DFT results

Formula  Symmetry  System  Functional  Remark  Result
orthorhombic Hf$_{6}$Se$_{3}$Te  No. 38  -  HSE12  -  calculated E$_{g}$ 0.00 eV
Mg2Cd3SSe4  R3m  -  vdW-DF2  -  ΔH$_{f}$ -0.98 eV/atom
tetragonal BaGa$_{2}$PtZn  No. 119  -  LDA  -  ΔH$_{f}$ -0.52 eV/atom
rhombohedral S$_{3}$Sb$_{4}$SeTe$_{2}$  No. 160  -  HSE06+D3(BJ)  -  calculated direct band gap 0.459 eV
monoclinic AgCd$_{4}$Ga$_{2}$NaSe$_{8}$  No. 6  -  r2SCAN  -  ΔH$_{f}$ -0.76 eV/atom
trigonal SSe$_{3}$Zn$_{4}$  No. 156  -  PBEsol  -  lowest ω$_{opt}$(Γ) (< 0 if imaginary) 43.09 cm^-1; average κ$_{L}$ at 300 K 14.51 W m⁻¹ K⁻¹; basal-plane (⊥ c) lattice thermal conductivity at T = 300 K 14.96 W m⁻¹ K⁻¹; lattice contribution to the c-axis thermal conductivity at 300 K 13.61 W m⁻¹ K⁻¹; isotropic average of the lattice thermal conductivity tensor at 300 K in the absence of isotopic disorder 15.07 W m⁻¹ K⁻¹
orthorhombic bismuth metasilicate  No. 36  -1.5% biaxial strain parallel to (100)  PBEsol  without LO-TO splitting  highest-frequency Γ mode without LO–TO splitting 1013 cm^-1
PtAuBi3  P21/m  -  PBEsol  without LO-TO splitting  highest-frequency Γ mode without LO–TO splitting 140 cm^-1
tetragonal NZr$_{2}$  No. 136  -  PBEsol  -  volume per atom 15.7 Å3/atom
orthorhombic BCa$_{2}$Co$_{2}$Si  No. 71  -3% biaxial strain parallel to (100)  HSE06  without LO-TO splitting  highest-frequency Γ mode without LO–TO splitting 898 cm^-1
trigonal BiSSbSe$_{2}$  No. 156  -  r2SCAN+rVV10  -  calculated E$_{g}$ 0.43 eV
monoclinic As$_{2}$NbTa  No. 7  -  PBEsol+DMFT  -  largest long-lived d-shell local moment in the paramagnetic state 0.078 μB; largest unscreened (instantaneous) d-shell local moment 1.728 μB; ratio of the quasiparticle effective mass to the band mass 1.048
rhombohedral Hg$_{7}$S$_{5}$Te$_{2}$  No. 160  -  r2SCAN  -  density 7.552 g cm⁻³; mean nearest-neighbour (NN) spacing 2.598 Å; lattice parameter a 4.316 Å; c 74.40 Å; average distance from the Hg site to its 4 nearest neighbors 2.653 Å
tetragonal AgAuIn$_{2}$S$_{4}$  No. 82  -  revPBE0  -  calculated E$_{g}$ 1.65 eV
Sc4AsSe3  Cmmm  +1% biaxial strain in the (001) plane  PET-OMat-S (machine-learned potential)  without LO-TO splitting  highest-frequency Γ mode without LO–TO splitting 249 cm^-1
rhombohedral PbPd$_{5}$  No. 155  -  MACE-MPA-0 (machine-learned potential)  -  ΔH$_{f}$ -0.17 eV/atom